Computed values

Q: What does r2SCAN+rVV10 give for the reaction C2H5S* → C2H4 + SH* at a full inhibitor layer of diethyl disulfide (bound by Et2S2 → 2 C2H5S*; 2.8 per nm²) on clean (100) surface of TiN (1.78 nm² cell)?
A: The r(H–S) for the bond formed, product structure is 1.35 Å.